Simulation summary

HfTiSi2O8 (space group I-4m2, no. 119) was studied in GGA-PBEsol, where its calculated band gap equals 2.65 eV.
Within GGA-PBEsol, Cu5Ge (space group C2/m, no. 12) (-2.4% biaxial strain in the (100) plane) is found to have a volume of 11.7 Å³ per atom.
Within LAK, HfSi4C5 (space group R3m, no. 160) is found to have an electron effective mass of 0.51 electron masses.
Within RPA@r²SCAN, AuZnAs (space group P6_3mc, no. 186) (remark: doubtful: it includes the strain energy of another functional's geometry) is found to have a formation energy of -0.06 eV per atom.